Computed values

Sc2IrNi3 in R-3m, no. 166 was studied in DFT (r2SCAN) (remark: without LO-TO splitting), where its highest optical phonon frequency at Γ equals 326 cm⁻¹. Within DFT-PBEsol, MnPd2In in Fm-3m, no. 225 (pressurized to 5 GPa) is found to have a net magnetization of 1.02 μB/atom. ScPtSn in P63mc, no. 186 was studied in DFT-PBEsol (remark: doubtful), where its density of states within about 0.2 eV of the Fermi energy equals 0.717 states/eV per atom. Sc6Bi3TeSe2 in C2/m, no. 12 was studied in DFT-PBEsol (remark: without LO-TO splitting), where its highest optical phonon frequency at Γ equals 233 cm⁻¹. TiWVC3 in P3m1, no. 156 was studied in HSE12s, where its computed E_gap equals 0.00 eV. YBiS3 in P21/m, no. 11 was studied in DFT (r2SCAN) (remark: doubtful), where its direction-averaged optical dielectric constant equals 8.374 and its zero-frequency electronic refractive index (directional average) equals 2.894. AgCd2InS4 in I-42m, no. 121 (pressurized to 3 GPa) was studied in DFT (LDA), where its volume equals 22.5 Å3/atom. KCuC2 in P4/mmm, no. 123 was studied in hybrid DFT (HSE06), where its me* equals 0.57 m_0.